Calculations on SnS-type PbGeTe2 monolayer, GeTe side up and PbTe side down (concerted switching of the whole cell at fixed lattice vectors, s the path length through all atomic coordinates) with r2SCAN+rVV10 (remark: not checked against measurements) yield an energy relative to the start at s = 0.13 Å of 19.5 meV per 4-atom cell, an energy relative to the start at s = 0.25 Å of 54.3 meV per 4-atom cell, an energy relative to the start at s = 0.38 Å of 82.5 meV per 4-atom cell, an energy relative to the start at s = 0.51 Å of 92.8 meV per 4-atom cell, an energy relative to the start at s = 0.61 Å of 87.6 meV per 4-atom cell and an energy relative to the start at s = 0.7 Å of 72.1 meV per 4-atom cell.